TPSS gives orthorhombic Y2Ir4RhB4 (Fmmm, #69) (remark: doubtful: it includes the strain energy of another functional's geometry) a heat of formation of -0.72 eV/atom.